First-principles data

formula  system  theory  remark  result
monoclinic zirconium(IV) oxide  nearest-neighbor Mg_Zr–N_O pair, charge +3, on the O site with 3 Zr at 2.05 to 2.16 Å, atom: N with 2 O at 1.28 Å and 2 Zr at 2.84 to 2.91 Å, part of the defect  r2SCAN meta-GGA  -  net Bader charge on N in the ground state 0.55 e
wurtzite aluminium nitride  nearest-neighbor Zr_Al–Zr_Al pair, charge -2, atom: N with 2 Al at 1.78 Å and 2 Zr at 2.10 to 2.26 Å, 2.1 Å from the defect  r2SCAN meta-GGA  -  net Bader charge on N in the ground state -2.16 e; change in N Bader charge relative to the perfect crystal 0.24 e
pristine TiN (100) facet  N atom (in C2H6N; bonded to 2 C, and to Ti of the surface) of the adsorbed product of the step Zr(NMe2)4 → Zr(NMe2)3* + NMe2*, coverage = 0.86/nm2  r2SCAN on r2SCAN+rVV10 geometries  the program warned about the relaxation's electronic state; the product may have lower forms  N Bader charge (ground state) -1.24 e
baddeleyite-type hafnium(IV) oxide  nearest-neighbor Zr_Hf–Nᵢ pair, charge +3, atom: N with 3 O at 1.40 to 1.44 Å, 1 Zr at 2.36 Å and 2 Hf at 2.82 to 2.85 Å, part of the defect  r2SCAN meta-GGA  -  net Bader charge on N in the ground state 0.41 e
bare GaN(10-10)  N atom (bonded to 2 C, and to Ga of the surface) of intact adsorbed pyridine, coverage 1.01 per nm²  r2SCAN on r2SCAN+rVV10 geometries  less sure, as electrons probably drifted into a level that the hole pulls down  Bader charge on core-ionised N, counting the hole's positive charge -1.23 e; screening electrons gained by the adsorbate with the core hole (Bader count, which overstates charge transfer) 0.25